| Formula | Symmetry | Case | Method | Remark | Result |
|---|---|---|---|---|---|
| added Ag atom in a-SiCN:H (H content 39 at.%) | - | in charge state +2, E_F = (E_VBM + E_CBM)/2, averaged over the most favourable site per cell | DD-PBE0 on r2SCAN geometries | not checked against measurements; the glass is a bond-switching model; charge or spin leaves the guest in some cells; this method may prefer other sites | solution energy (against a free Ag atom) 2.07 eV |
| hafnium boride (HfB2) | P6/mmm, No. 191 | platinum-on-boron substitution, chemical-potential range limited by precipitation of the pure elements or by vacancies forming spontaneously, without other compounds as competing phases | PBEsol on r2SCAN geometries | not checked against measurements; may not be converged with the cell's size | solution energy (Hf-rich, Pt from bulk Pt) 2.50 eV; solution energy (B-rich, Pt from bulk Pt) 4.12 eV |
| molybdenum phosphide (MoP) | P-6m2, No. 187 | nickel-on-molybdenum substitution, chemical-potential range limited by precipitation of the pure elements or by vacancies forming spontaneously, without other compounds as competing phases | optB86b-vdW on r2SCAN geometries | not checked against measurements | solution energy (Mo-rich, Ni from bulk Ni) 1.52 eV; solution energy (P-rich, Ni from bulk Ni) 0.15 eV |
| NbAl3 | I4/mmm | Ag on Nb's site | RPBE on r2SCAN geometries | not checked against measurements | solution energy (against bulk Ag and bulk Nb) 2.38 eV |
| ruthenium silicide (RuSi) | Pm-3m, No. 221 | lanthanum-on-ruthenium substitution, chemical-potential range limited by precipitation of the pure elements or by vacancies forming spontaneously, without other compounds as competing phases | optB86b-vdW on r2SCAN geometries | not checked against measurements | solution energy (Ru-rich, La from bulk La) 4.83 eV; solution energy (Si-rich, La from bulk La) 4.23 eV |
| TiSi | Pnma | interstitial Li | PBEsol on r2SCAN geometries | not checked against measurements | solution energy (against bulk Li) 2.69 eV |
| single interstitial Ti atom in a-W50Si20N30 | - | optimized from starting points in the largest free-volume pockets, avg. over sites | RPBE on r2SCAN geometries | not checked against measurements; a learned potential made the glass; the glass settled further at some sites | solution energy (against bulk Ti) -1.16 eV |
| tantalum nitride (TaN) | P-62m, No. 189 | silicon-on-nitrogen substitution | DFT (r2SCAN) | not checked against measurements; may not be converged with the cell's size | solution energy (against bulk Si and N2) 6.59 eV |
| intermetallic Ru2Al3 | I4/mmm, No. 139 | calcium-on-ruthenium substitution, chemical-potential range limited by precipitation of the pure elements or by vacancies forming spontaneously, without other compounds as competing phases | optB86b-vdW on r2SCAN geometries | not checked against measurements | solution energy (Ru-rich, Ca from bulk Ca) 3.23 eV; solution energy (Al-rich, Ca from bulk Ca) 1.56 eV |
| zirconium boride (ZrB2) | P6/mmm, No. 191 | rhodium-on-zirconium substitution | optB86b-vdW on r2SCAN geometries | not checked against measurements; may not be converged with the cell's size | solution energy (against bulk Rh and bulk Zr) 4.71 eV |
| tungsten nitride (W2N) | I4_1/amd, No. 141 | palladium-on-nitrogen substitution | DFT (r2SCAN) | not checked against measurements; the host's order may not be its lowest; the ideal crystal is unstable in this method | solution energy (against bulk Pd and N2) 6.52 eV |
| a-GeSe2 | - | one CO2 molecule, deepest energy well in a single cell, centered 3.47 Å from the closest atom of the undisturbed matrix, with a closest contact of 3.31 Å between O and Se | r2SCAN+rVV10 | not checked against measurements; a learned potential made the glass | solution energy (from the free gas, negative if bound) -0.48 eV; zero-point correction to the solution energy 0.01 eV |
| nickel silicide (NiSi2) | Fm-3m, No. 225 | platinum-on-nickel substitution, chemical-potential range limited by precipitation of the pure elements or by vacancies forming spontaneously, without other compounds as competing phases | RPBE on r2SCAN geometries | not checked against measurements | solution energy (Ni-rich, Pt from bulk Pt) -0.05 eV; solution energy (Si-rich, Pt from bulk Pt) -0.99 eV |
| titanium aluminum nitride (Ti2AlN) | P6_3/mmc, No. 194 | osmium interstitial defect | DFT (r2SCAN) | not checked against measurements | solution energy (against bulk Os) 1.81 eV |
| zirconium silicide (ZrSi2) | Cmcm, No. 63 | one B atom captured by the Zr monovacancy, B next to 3 Si and 1 Zr, displaced Si neighbours, energy includes creating the vacancy, B2H6 precursor with H2 by-product as B source, removed Zr to pure Zr | PBEsol on rescaled r2SCAN geometries | not checked against measurements | solution energy (without zero-point energy) 4.55 eV; solution energy (with zero-point energy from r2SCAN) 4.21 eV |
| TiAl | P4/mmm | interstitial Ar, most stable site, Ar next to 1 Al and 4 Ti, host Al displaced off the lattice sites, Ar taken from Ar gas | PBEsol on rescaled r2SCAN geometries | not checked against measurements; run without spin, though r2SCAN would give the crystal moments | solution energy (without zero-point energy) 7.72 eV; solution energy (with zero-point energy from r2SCAN) 7.77 eV |
| tungsten nitride (WN) | Pm-3m, No. 221 | iridium interstitial defect | RPBE on r2SCAN geometries | not checked against measurements; it pushes an atom of W off its site | solution energy (against bulk Ir) 3.04 eV |
| a-Hf2Si2O5N2 | - | one triplet O2 molecule, energetically preferred site in one glass model, centered 2.63 Å from the nearest atom of the unperturbed network, closest approach O–O at 2.66 Å | r2SCAN on r2SCAN+rVV10 geometries | not checked against measurements; a learned potential made the glass; the search can miss sites where the gas takes an electron or reacts | solution energy (from the free gas, negative if bound) 0.22 eV |
| extra cobalt atom in amorphous SiO2 with an OH content of one group per six Si atoms | - | in charge state +3, E_F = (E_VBM + E_CBM)/2, averaged over the most favourable site per cell | HSE06 on r2SCAN geometries | not checked against measurements; the glass is a bond-switching model; charge or spin leaves the guest in some cells; an electronic state is unsure | solution energy (against a free Co atom) 2.91 eV |
| an extra Mg atom in amorphous Ru70Ta30 | - | relaxed from the largest voids, mean over sites | DFT (r2SCAN) | not checked against measurements; a learned potential made the glass | solution energy (against bulk Mg) 0.67 eV |
| amorphous Sc2O3 | - | one N2 molecule, at one cell's lowest site, centred 2.19 Å from the nearest atom of the undisturbed glass, closest contact N to O 2.36 Å | rev-vdW-DF2 on r2SCAN+rVV10 geometries | not checked against measurements; a learned potential made the glass; bonds of the glass change; for the intact gas, which may also react with the glass | solution energy (from the free gas, negative if bound) 1.09 eV |
| tantalum aluminum carbide (Ta2AlC) | P6_3/mmc, No. 194 | sodium-on-aluminum substitution | PBEsol on r2SCAN geometries | not checked against measurements | solution energy (against bulk Na and bulk Al) 2.84 eV |
| NbC | Fm-3m | Ga on C's site | DFT (r2SCAN) | not checked against measurements | solution energy (against bulk Ga and diamond) 3.73 eV |
| molybdenum carbide (MoC) | P-6m2, No. 187 | palladium-on-carbon substitution, chemical-potential range limited by precipitation of the pure elements or by vacancies forming spontaneously, without other compounds as competing phases | optB86b-vdW on r2SCAN geometries | not checked against measurements | solution energy (Mo-rich, Pd from bulk Pd) 6.34 eV; solution energy (C-rich, Pd from bulk Pd) 6.79 eV |